At the GGA-PBEsol level, Ba$_3$HfZr$_2$O$_9$ (space group P$\bar{3}$m1) ([0001]–[11$\bar{2}$0] shear strain: +2.25%) shows a lowest optical phonon frequency at Γ (imaginary shown as negative) of 79.95 cm^-1.

According to GFN1-xTB (tight binding), B3N2P (space group C222) has a hole effective mass (harmonic mean over directions) of 0.536 mₑ, a G$_{VRH}$ of 223.8 GPa, an E$_{VRH}$ of 527.1 GPa, a polycrystalline Poisson's ratio ν (Hill average) of 0.178 and a Vickers hardness (empirical model) of 33.80 GPa.